Calculated properties

## NiCuO₂ (C2/m)
r2SCAN+U results
shortest Cu–O distance: 1.96 Å
shortest Ni–O distance: 2.06 Å